Calculated properties

1. MgBeSi₂P₄ in I4̄, No. 82: LDA m_h* (harmonic average over directions) 0.364 m_0
2. CdHg3Zn2S6 in P3m1: PBEsol enthalpy of formation -0.45 eV/atom